Simulation summary

1. (211)-oriented Be4Ga3Ge2As3Te4 surface (P222_1): r2SCAN+rVV10 (remark: may be polar) γ_surf 0.90 J/m²
2. LaPd5Hg2 (I4/mmm), (112) surface: r²SCAN γ_surf 1.04 J/m²
3. (CO2)(SO2F2) (P4_2cm), (111) face: r2SCAN+rVV10 γ_surf 0.12 J/m²
4. (100)-oriented Ag4GaTa3O12 surface (P2_1/m): r²SCAN γ_surf 0.77 J/m²
5. (100)-oriented MgPtTe surface (F-43m): r²SCAN γ_surf 0.73 J/m²
6. (100)-oriented CsGaTiO4 surface (Pna2_1): r²SCAN γ_surf 0.48 J/m²
7. (110)-oriented Ti8O2N3 surface (C2/m): r²SCAN γ_surf 2.12 J/m²
8. (1-32)-oriented Hf2Ta4Rh7Sb7 surface (P1): r²SCAN (remark: may be polar) γ_surf 1.77 J/m²
9. Nb4PtZn2 (Cmmm), (201) surface: r²SCAN γ_surf 2.18 J/m²
10. (112)-oriented CaNiGe3 surface (I4mm), without spin polarization: r²SCAN γ_surf 0.87 J/m²
11. (20-1)-oriented Cs3K9B24O40Br4 surface (Cm): r²SCAN (remark: may be polar) γ_surf 0.57 J/m²
12. (3-1-24)-oriented NaPb12WS14 surface (R-3): r2SCAN+rVV10 γ_surf 0.40 J/m²
13. (111)-oriented Rb2CdSnS4 surface (C2/c): r²SCAN γ_surf 0.24 J/m²
14. (100)-oriented Cu2GaAlTe4 surface (I-4): r2SCAN+rVV10 γ_surf 0.86 J/m²
15. AgBiS2 (silver bismuth sulfide) (R-3m), (0001) face: r2SCAN+rVV10 γ_surf 0.15 J/m²
16. (10-1)-oriented Y2ThNi2 surface (C2/m): r²SCAN γ_surf 1.02 J/m²
17. PdCu47Ge6 (P-6), (10-11) surface: r²SCAN γ_surf 1.45 J/m²
18. Cs4ZnSe3 (P-1), (001) surface: r2SCAN+rVV10 (remark: perhaps lowered by a distortion) γ_surf 0.30 J/m²
19. Sc2TiAl6 (I41/amd), (102) surface: r²SCAN γ_surf 1.50 J/m²
20. (100)-oriented MgCu3 surface (Pm-3m): r²SCAN γ_surf 1.33 J/m²
21. (100)-oriented rock salt calcium sulfide surface (Fm-3m): r²SCAN γ_surf 0.51 J/m²
22. (010)-oriented Si3O3N2 surface (Cmc2_1): r²SCAN γ_surf 2.18 J/m²
23. SrCaSiO4 (calcium strontium orthosilicate) (P2_1/c), (001) face: r²SCAN γ_surf 0.88 J/m²
24. (103)-oriented LaRh2Si2 surface (I4/mmm): r²SCAN γ_surf 1.39 J/m²
25. (021)-oriented NiGa16Sn7O40 surface (Pmm2), without spin polarization: r²SCAN γ_surf 0.97 J/m²
26. (20-1)-oriented W4IrB4 surface (C2/m): r²SCAN γ_surf 3.00 J/m²
27. (001)-oriented Lu6Mg5Ge5O24 surface (I-42d): r²SCAN (remark: may be polar) γ_surf 1.53 J/m²
28. (0001)-oriented LaCu3S3 surface (R-3): r2SCAN+rVV10 γ_surf 0.64 J/m²
29. (111)-oriented Pd2GaSn3 surface (Pcca): r²SCAN γ_surf 0.71 J/m²
30. (111)-oriented Ba3PbO5 surface (P4/ncc): r2SCAN+rVV10 γ_surf 0.83 J/m²
31. BiInO3 (Pna21), (310) surface: r²SCAN γ_surf 0.85 J/m²
32. (10-11)-oriented Li5Si2 surface (R-3m): r2SCAN+rVV10 γ_surf 0.81 J/m²